Li$_{2}$ZnGeO$_{4}$ (space group Pmn2$_{1}$)
functional: DFT (r2SCAN)
Bader partial charge averaged over Li sites: 0.89 e
Bader partial charge averaged over Zn sites: 1.30 e
Bader partial charge averaged over Ge sites: 2.42 e
Bader partial charge averaged over O sites: -1.38 e

LuMnF5 (space group C2/c)
functional: r2SCAN+U
Bader partial charge averaged over Lu sites: 2.37 e
Bader partial charge averaged over Mn sites: 1.67 e
Bader partial charge averaged over F sites: -0.81 e